DFT results

formula & space group & case & theory & remark & result \\
\hline
amorphous In-Ga-Zn-O (In:Ga:Zn = 2:2:1) & - & O atom (neighbours Ga at 1.87 Å (which has 4 O), Ga at 1.95 Å (5 O), In at 2.16 Å (5 O), Zn at 2.24 Å (6 O)), quenched structure 3, no defects, broadening of 1 eV, energy axis shifted so the ZnO peak matches experiment & r²SCAN with half a core hole & such values missed their lab check; a learned potential made the glass & O K-edge absorption onset at a cross section of 0.25 Mb 532.35 eV; O K-edge XAS intensity-weighted average energy (IWAE, 528–548 eV) 539.16 eV; energy position of peak 1 of 3 in the O K-edge X-ray absorption near-edge structure 535.5 eV; photon energy of O K-edge absorption peak 2 of 3 540.7 eV; O K-edge XANES peak position (peak 3 of 3) 544.9 eV \\
a-Ta2O5 with a surface OH coverage of 4.7 per nm² & - & reaction O-H* + Ru(dmbd)(CO)3 → O-Ru(CO)3(dmbd·H)* (Ru(dmbd)(CO)3 = tricarbonyl(2,3-dimethylbutadiene)ruthenium), 1.27 nm² supercell, gas pressure 10 Pa & transition-state theory on optB88-vdW//r²SCAN+rVV10 & r2SCAN+rVV10 missed its lab check on sticking probabilities; a lower path may exist; one patch of a glass that a learned potential made; the slab has a lower form & Arrhenius activation energy of the reaction from the adsorbed state at 250 °C 0.86 eV; log10 k_fwd (k_fwd in s⁻¹, adsorbed reactant) at 250 °C 3.6; log10 of the reverse rate constant in s⁻¹ at 250 °C 4.7; log10 of the forward rate per site in s⁻¹ at 250 °C, ignoring the reverse reaction 1.1 \\
AlN(10-10) slab, initially bare, with H surface coverage of 19.4 atoms per square nanometre & - & lateral cell area of 0.93 nm² & r²SCAN+rVV10 & a rebuilt layer, which a real surface needn't reach; from a provisional projection & average ICOHP of uncleaved nitrogen–aluminum back bonds before the surface is modified (raised surface N with 2 added H attached) -7.38 eV; mean ICOHP after surface treatment for the intact nitrogen–aluminum back bonds of a lifted surface N attached to 2 added H -5.66 eV \\
a-SiO2 with a surface OH coverage of 4.1 per nm² & - & tetrakis(dimethylamido)molybdenum adsorbed on a full inhibitor layer of (dimethylamino)trimethylsilane (bound by SiMe3(NMe2) + H* → SiC3H9* + C2H7N; 2.8 per nm²), lateral cell area: 1.45 nm² & r²SCAN+rVV10 & one patch of a glass that a learned potential made; the slab has a lower form & minimum distance between hydrogen atoms of the molecule and hydrogen atoms of the inhibitors 2.13 Å; precursor Mo height above the top non-hydrogen atom of the undisturbed layer 2.2 Å; adsorbate net charge from Bader analysis 0.01 e \\
amorphous In-Ga-Zn-O (In:Ga:Zn = 1:3:6) & - & Zn atom (bonded to 4 O; 3.07 Å from the defect) at an O vacancy holding two H (charge +2; as one H on metal and a hydroxyl; the missing O was bonded to 1 In, 1 Ga and 2 Zn; nearest metals Ga at 1.9 Å, Zn at 2.0 Å, Zn at 2.2 Å, In at 3.1 Å and Ga at 3.5 Å) & r²SCAN & not checked against measurements; a learned potential made the glass; without the cell's charged background, about 0.2 eV higher per unit of positive charge; with the core hole its sign may differ & ΔEB(Zn 1s, initial state) with respect to the pristine-film Zn average -0.48 eV; initial-state zinc 1s core-electron binding energy minus that of the same atom without the defect 0.03 eV \\
the gas-phase reaction MoOCl4 + Si(OH)2(OSiH3)2 → MoO(OSi(OH)(OSiH3)2)Cl3 + HCl & - & second reactant: a molecular model of a geminal silanol; surface modeled: silica & ωB97M-V//ωB97X-D3(BJ) & not checked against measurements; the new group bends back onto the metal, which a surface may not allow & reaction enthalpy ΔHr (298 K) -43.2 kJ/mol; reaction Gibbs energy ΔrG at 100 °C and 1 bar -19.7 kJ/mol; reaction Gibbs energy ΔrG at 200 °C and 1 bar -13.6 kJ/mol; reaction Gibbs energy ΔrG at 300 °C and 1 bar -7.7 kJ/mol; reaction Gibbs energy ΔrG at 400 °C and 1 bar -1.8 kJ/mol \\
amorphous In-Ga-Zn-O (In:Ga:Zn = 10:1:1) & - & In atom (bonded to 5 O; 3.52 Å from the defect) (the lower in shift of 2 such) at an O vacancy holding two H (charge 0; as two H on metals; the missing O was bonded to 2 In, 1 Ga and 1 Zn; nearest metals Ga at 2.2 Å, Zn at 2.2 Å, In at 2.2 Å, In at 2.3 Å and In at 3.6 Å) & r²SCAN & not checked against measurements; a learned potential made the glass; with the core hole its sign may differ & ΔEB(In 1s, initial state) with respect to the pristine-film In average 0.14 eV; initial-state indium 1s core-electron binding energy minus that of the same atom without the defect -0.07 eV \\
cubic diamond (carbon) & - & substitutional tellurium & DD-RSH-CAM & - & spectral width of the emission at T = 300 K (h⁺ capture, initial q = +1) 0.56 eV \\
reaction MoO2Cl2(g) + 8 SiHCl3(g) → MoSi2(s) + 3 SiCl4(g) + 2 SiCl3OH(g) + SiCl2(g) + 6 HCl(g) & - & - & ωB97M(2) with measured sublimation enthalpies and rev-vdW-DF2's formation energy of the solid & the same calculation in ωB97M-V missed its lab check & ΔH_rxn(298 K) 0.96 eV \\
a shorted capacitor of polar (Pca21) HfO2 (001) between W(110) electrodes & - & 6 cation planes thick, bcc W strained to fit the film, abrupt single-domain model, polarization counted from cubic fluorite & PBEsol with a finer k-mesh on r²SCAN+rVV10 geometries & the same calculation in r2SCAN+rVV10 missed its lab check; the film is so thin that its interfaces distort its middle; includes any change in the interface's bonding & change in the interfacial barrier EC − EF on ferroelectric switching (P away from minus toward the electrode) -0.24 eV \\
solid Mo(C4H6F3O)4O (C4H6F3O has SMILES CC(C)([O-])C(F)(F)F) & - & molecular crystal, space group P-1, hypothetical packing copied from the W analogue & rev-vdW-DF2 & - & volumetric mass density 1.800 g/cc; Γ-point frequency of the lowest optical branch 13 1/cm \\
AlN in the NaCl (B1) structure containing 25% magnesium and 25% zirconium on the metal sites & - & unstressed, disorder represented by a single Al24Mg12Zr12N48 quasirandom cell & GGA-PBEsol & the same calculation in HSE06 missed its lab check & calculated band-gap energy (counting any defect levels) 1.28 eV \\
bare (0001)-oriented cobalt surface & - & ordered monolayer of the phosphonic acid C12H27O3P (R-PO(OH)2 → RPO3* + H2, R = dodecyl), coverage 3.81 molecules nm⁻², 1 per surface cell & rev-vdW-DF2 & not checked against measurements; uncertain by about 0.2 μB & adsorbate-induced shift in the spin moment of the FM slab 0.2 μB per molecule \\
clean 2×1-reconstructed Si(001) surface & - & band of the symmetric Ge-H stretch of GeH2 bonded to Ge and Si (one mode per cell) at the reacting site after the step Ge2H6(g) → Ge2H5* + H* (at neighbouring atoms of two dimers in one row (bare Si and bare Si)), lateral cell size 2.4 nm² & r²SCAN+rVV10 & the product may have lower forms & average interatomic distance in the bonds that stretch 1.529 Å; Cartesian interatomic force constant along the bond 15.9 eV/Å² \\
amorphous Si3N4 with 4.3 NH2 and 4.3 NH per nm² & - & reaction [C4H10O3Si]H* + Ru(EtCp)2 → [C4H10O3Si]Ru(EtCp)* + EtCpH (Ru(EtCp)2 = bis(ethylcyclopentadienyl)ruthenium) at a full inhibitor layer of butyltrihydroxysilane (bound by Si(nBu)(OH)3 + NH2* → SiC4H11O3* + NH3; 3.4 per nm²), 1.16 nm² cell, gas at 10 Pa & transition-state theory on r²SCAN+rVV10 & not checked against measurements; its edge-sharing tetrahedra may be unusually reactive; one patch of a glass that a learned potential made; the slab has a lower form; with estimated vibrations & Arrhenius activation energy of the reaction from the adsorbed state at 250 °C 2.98 eV; log10 of the prefactor of the reaction from the adsorbed state in s⁻¹ at 250 °C 12.9; log10 k_fwd (k_fwd in s⁻¹, adsorbed reactant) at 250 °C -15.7; log10 of the reverse rate constant in s⁻¹ at 250 °C 6.6; Arrhenius activation energy for product desorption into the gas phase at 250 °C 0.85 eV; log10 of the pre-exponential factor for product desorption in s⁻¹ at 250 °C 15.9 \\
cubic scandium trialuminide (Al3Sc) & Pm-3m & ruthenium diffusing by the vacancy mechanism, on the Al sublattice, in a pair with one Al vacancy & optB86b-vdW on r²SCAN geometries & the same calculation in r2SCAN missed its lab check & Q at fixed vacancy concentration 1.96 eV \\